{"compound": "intermetallic VPd₃", "space_group": "Pm3̄m", "system": "(111)-plane biaxial strain: +2.4%, cell clamped out of plane", "method": "HSE06 hybrid DFT", "remark": "not the ground state; without LO-TO splitting", "top zone-centre optical mode [cm^-1]": 185}
{"compound": "HfPt₂S₂Se₄", "space_group": "C2/m", "method": "rVV10", "remark": "without LO-TO splitting", "top zone-centre optical mode [cm^-1]": 304}
{"compound": "magnesium germanium nitride (MgGeN₂)", "space_group": "I4̄2d", "method": "PET-OMat-S (machine-learned potential)", "remark": "without LO-TO splitting", "top zone-centre optical mode [cm^-1]": 709}
{"compound": "ordered GaP₀.₅As₀.₂₅Sb₀.₂₅", "space_group": "P3m1", "method": "r2SCAN meta-GGA", "remark": "without LO-TO splitting", "top zone-centre optical mode [cm^-1]": 363}